Q: What does GGA-PBE give for tetragonal NbTaLi2O6 in P4/m (at 6 gigapascals)?
A: The volume change is -3.720 %.

Task: estimate the RPBE result for a sheet of WMoS4 (+1.5% biaxial strain in its plane).
Answer: calculated direct gap Eg,dir 1.588 eV

Task: estimate the LDA result for tetragonal PbCsBr2Cl in P4/mmm ((110) biaxial strain, ε = -1%).
Answer: energy difference ΔE with respect to the unstrained lattice 0.959 meV per atom and average in-plane stress (tensile positive) -0.422 GPa

Q: What does GGA-PBE give for SnTiSi2O8 in Pmmm?
A: The reciprocal of the direction-averaged inverse hole effective mass is 1.776 m₀, the Hill-averaged shear modulus GH is 120.7 GPa and the Young's modulus (Voigt–Reuss–Hill average) is 305.5 GPa.

Task: estimate the LDA result for simple cubic antimony (at 3 gigapascals) (remark: doubtful).
Answer: D(E) averaged from about 0.2 eV below to about 0.2 eV above EF 0.476 states/eV per atom

Q: What does r²SCAN give for orthorhombic Mg2HgCdSe4 in Pmm2?
A: The calculated direct gap Eg,dir is 1.367 eV.

Task: estimate the GGA-PBE result for rhombohedral Mg2AsCl in R3m (uniaxially strained by +0.75% along [0001]).
Answer: calculated band gap 0.00 eV

Task: estimate the GGA-PBEsol result for CuGaO2 in R-3m (on the lattice of CuAlO2) (remark: doubtful).
Answer: reciprocal of the direction-averaged inverse hole effective mass 0.996 m₀

Task: estimate the GGA-PBE result for tetragonal copper gallium diselenide in P4/mmm (remark: doubtful: it includes the strain energy of another functional's geometry).
Answer: ΔE relative to I-42d 195.8 meV per atom

Task: estimate the LDA result for cubic perovskite YAlO3 in Pm-3m.
Answer: reciprocal of the direction-averaged inverse hole effective mass 0.727 m₀

Q: What does GFN1-xTB (tight binding) give for orthorhombic Ti3HfO8 in Cmmm (+4.5% biaxial strain parallel to (010), zero out-of-plane strain)?
A: The calculated band gap is 1.44 eV.

Task: estimate the GGA-PBEsol result for rhombohedral ScIn5N6 in R3.
Answer: reciprocal of the direction-averaged inverse hole effective mass 0.310 m₀

Task: estimate the PET-OMAD-S+D3(BJ) (machine-learned potential) result for hexagonal AlB5N6 in P-62m ((0001) biaxial strain, ε = +4.5%).
Answer: V/N 10.0 Å³ per atom

Q: What does r²SCAN give for monoclinic In3ScGa2N6 in C2?
A: The effective mass of electrons is 0.15 m₀.

Q: What does GGA-PBE give for VW2CN2 in Cm (+1.5% biaxial strain in the (010) plane)?
A: The V/N is 10.0 Å³ per atom.

Task: estimate the PBE0@PBE result for trigonal Ga3InTe4 in P3m1 (uniaxially strained by +1% along [1-100]).
Answer: calculated direct gap Eg,dir 1.370 eV